Simulation summary

DFT (r2SCAN) predicts that MnPt2 (Immm) (remark: not the ground state) has a magnetic moment per atom of 1.41 μ_B/atom. DFT (LDA) gives V2CdCl6 (C2/m) (remark: not the ground state) a magnetic moment per atom of 0.67 μ_B/atom. DFT (LDA) gives MnFe2Ni (I4/mmm) (-1% isotropic strain within the (001) plane) (remark: doubtful) a magnetic moment per atom of 0.44 μ_B/atom. revTPSS gives YCo2P2 (I4/mmm) (-2.4% biaxial strain in the (100) plane, other dimensions held) a magnetic moment per atom of 0.27 μ_B/atom.